Calculated properties

DFT (PBEsol) run on α-cristobalite SiO2(101) surface with 4.9 single silanol groups per nm², band of the Si-O stretch of OH bonded to Si (mixed with the bend of OH bonded to Si; motion of the slab's own bonds; the lower in wavenumber of 2 such; 2 modes per cell) at the reacting site before the step O-MoCl4* + H2O → O-MoCl3(OH)* + HCl (earlier: MoCl5 binds at O-H and loses Cl as HCl), 1.6 nm² cell (remark: such values missed their lab check in r2SCAN+rVV10) finished: intensity-weighted mean harmonic frequency = 893 cm-1
RPBE at r2SCAN's lattice run on diamond cubic Si (Fd-3m), Al on Si's site next to interstitial H, charge 0, Cs symmetry, local vibrational mode: the highest of 2, mainly a stretch of Si-H (remark: rough, as the stretch pulls hard on its neighbours) finished: harmonic mode frequency ω (64-site supercell, Brillouin zone sampled at one point) = 2038 cm-1